Calculated properties

Within rev-vdW-DF2, Cu4Al (P213) is found to have a phonon cutoff frequency ν$_{max}$, excluding LO–TO splitting of 356 1/cm, a ZPE of 0.033 eV per atom and a vibrational entropy S$_{vib}$(298 K), per mol f.u. of 164.1 J/(mol K).

Within DFT-r2SCAN, an In atom (bonded to 6 O; 3.87 Å from the defect) at an O vacancy (charge +2; the missing O was bonded to 1 In and 3 Zn; nearest metals Zn at 1.9 Å, Zn at 2.1 Å, In at 2.6 Å, Zn at 2.9 Å and Ga at 3.3 Å) in amorphous phase of InGaZnO$_{4}$ (270 K/ps quench) (remark: such values missed their lab check, which had only other elements; a learned potential made the glass; includes a lasting rearrangement of the glass) is found to have a ¹¹⁵In C_Q of 261 MHz and an electric-field-gradient (EFG) asymmetry η of 0.32.

ZrO$_{2}$ with the monoclinic P21/c structure, Mg acceptors on 6.25% of the cation sublattice, O-site vacancies (3.12%) providing charge compensation (epitaxial constraint: polar phase (001), biaxial strain 0%, orientation of lowest energy for this phase, 1 SQS, Zr$_{30}$Mg$_{2}$O$_{62}$) was studied in r²SCAN+rVV10, where its mean Born dynamical charge of Mg equals 2.25 e, its mean Born dynamical charge of Zr equals 5.22 e and its mean Born dynamical charge of O equals -2.60 e.

Cu substituting for Al at the Σ5 (310)[001] symmetric tilt grain boundary in CsCl-type RhAl (substituting for Al 1.3 Å from the boundary plane, one solute atom per 0.84 nm²) was studied in DFT-r2SCAN (remark: not checked against measurements), where its solute segregation energy, referenced to a substitutional site in bulk RhAl (negative values favour segregation) equals -0.21 eV.

Within HSE06 + Boltzmann transport with a constant mean free path, ZrRhSn (P-62c, #190) (r2SCAN-relaxed structure) (remark: the same calculation in r2SCAN missed its lab check; so anisotropic that a polycrystal's value can lie far from the mean) is found to have a single-band carrier concentration at 295 K from the absolute value of the mean R$_{H}$ of 0.440 ×10²² cm⁻³ and a Hall mobility at 295 K divided by the mean free path in nm of 3.94 cm²/Vs.

Sc-site Cl at the coincidence interface of Al$_{3}$Sc(111) on O-terminated α-quartz SiO$_{2}$(0001) (one solute per 0.87 nm² of interface, lattice-matched at 3:4 surface cells with a 30° twist, mismatch strain of 1.7% and 1.7% taken up by SiO$_{2}$) was studied in DFT-r2SCAN (remark: not checked against measurements; an idealized interface, with no sites tried inside the SiO2; the partner has distorted; a lower structure may exist; the solute relaxes over 1 Å off that site), where its solute segregation energy to the energetically preferred site from a substitutional site in bulk Al$_{3}$Sc (negative if bound) equals -4.08 eV.

AlN (wurtzite), In content 16.7% of cation sites (film orientation (0001), biaxial strain +1%, one Al$_{40}$In$_{8}$N$_{48}$ SQS, switching path: uniform, via layered hexagonal) was studied in r²SCAN+rVV10 (remark: not checked against measurements), where its polarization switching barrier equals 436.1 meV per formula unit, its energy offset of the reversed-polarization state from the starting state, without dopant migration equals 0.2 meV per formula unit and its P$_{s}$ along c (ΔP/2) equals 125.9 μC cm⁻².

Within DFT-r2SCAN, a Zn atom (bonded to 5 O; 3.20 Å from the defect) at interstitial H (charge -1; as H on metal; nearest metals Ga at 1.6 Å, Ga at 2.1 Å, Ga at 2.9 Å, Zn at 3.1 Å and Zn at 3.2 Å) in gallium zinc oxide (amorphous, 2 Ga per 1 Zn) (remark: not checked against measurements; a learned potential made the glass; usually not the lowest form at this charge; includes a lasting rearrangement of the glass; without the cell's charged background, about 0.2 eV higher per unit of positive charge; with the core hole its sign may differ) is found to have a ΔE$_{B}$(Zn 1s, initial state) with respect to the pristine-film Zn average of 0.60 eV and a ΔE$_{B}$(Zn 1s, initial state) with respect to the same site in the defect-free cell of 0.18 eV.